Computed values

| formula | symmetry | case | functional | remark | result |
|---|---|---|---|---|---|
| Al$_8$As$_7$Sb | No. 216 | $\mathrm{Na_{Al}}$ center, ordered-alloy host, Wyckoff position 16e, coordinated by 4 As atoms (mean bond length 2.48 Å) | HSE06 | - | zero-phonon line (ZPL) for electron capture at q = -1 0.98 eV; Franck–Condon shift for electron capture at charge -1 0.23 eV; average phonon energy for electron capture in charge state -1 34 meV; lower-bound estimate of the Huang–Rhys parameter S for electron trapping in charge state -1 6.7; classical energy barrier to non-radiative electron capture by the defect in charge state -1 0.63 eV; PL peak position for radiative electron capture by the -1 charge state 0.75 eV |
| rhombohedral barium titanate | - | $\mathrm{Pd_{i}}$ center | DD-RSH-CAM | a lower state may be missing; a charge may not be stable; this method missed its lab check on levels | ZPL energy for hole capture by the +1 charge state 3.54 eV; relaxation energy for hole capture in charge state +1 1.62 eV; average vibrational quantum for hole capture by a center of charge +1 61 meV; classical barrier for nonradiative hole capture in charge state +1 0.57 eV; emission peak energy for radiative hole capture in charge state +1 1.92 eV; full width at half maximum of the emission band at 300 K for hole capture at charge +1 0.81 eV |